Task: estimate the DFT (PBEsol) result for Ti6Al2N (Fm-3m, no. 225).
Answer: Poisson's ratio (Voigt–Reuss–Hill average) 0.390

Q: What does DFT (PBEsol) give for HfTaSi (Ima2, no. 46)?
A: The Poisson's ratio (Voigt–Reuss–Hill average) is 0.226, the isotropic aggregate V_P is 5.239 km s⁻¹, the transverse wave speed c_T in a polycrystalline solid is 3.116 km s⁻¹ and the Debye temperature Θ_D from the average sound velocity is 400.6 K.

Task: estimate the DFT (PBEsol) result for MgZr3N (Pm-3m, no. 221).
Answer: Poisson's ratio (Voigt–Reuss–Hill average) 0.268, isotropic aggregate V_P 6.401 km s⁻¹, transverse wave speed c_T in a polycrystalline solid 3.606 km s⁻¹ and Debye temperature Θ_D from the average sound velocity 455.8 K

Q: What does HSE06 hybrid DFT give for CaIn3 (Pm-3m, no. 221)?
A: The Poisson's ratio (Voigt–Reuss–Hill average) is 0.265, the isotropic aggregate V_P is 3.334 km s⁻¹, the transverse wave speed c_T in a polycrystalline solid is 1.885 km s⁻¹ and the Debye temperature Θ_D from the average sound velocity is 210.2 K.

Task: estimate the DFT (PBEsol) result for HfNi4Au (F-43m, no. 216).
Answer: Poisson's ratio (Voigt–Reuss–Hill average) 0.298, isotropic aggregate V_P 5.124 km s⁻¹, transverse wave speed c_T in a polycrystalline solid 2.748 km s⁻¹ and Debye temperature Θ_D from the average sound velocity 392.0 K

Task: estimate the DFT (PBEsol) result for LaYSn2 (Amm2, no. 38).
Answer: Poisson's ratio (Voigt–Reuss–Hill average) 0.283, isotropic aggregate V_P 4.082 km s⁻¹, transverse wave speed c_T in a polycrystalline solid 2.246 km s⁻¹ and Debye temperature Θ_D from the average sound velocity 243.0 K

Task: estimate the DFT (PBEsol) result for Fr2NaGaCl6 (Fm-3m, no. 225).
Answer: Poisson's ratio (Voigt–Reuss–Hill average) 0.262, isotropic aggregate V_P 2.946 km s⁻¹, transverse wave speed c_T in a polycrystalline solid 1.674 km s⁻¹ and Debye temperature Θ_D from the average sound velocity 182.9 K

Task: estimate the r2SCAN meta-GGA result for Cs2KAlCl6 (Fm-3m).
Answer: Poisson's ratio (Voigt–Reuss–Hill average) 0.281, isotropic aggregate V_P 3.511 km s⁻¹, transverse wave speed c_T in a polycrystalline solid 1.936 km s⁻¹ and Debye temperature Θ_D from the average sound velocity 206.6 K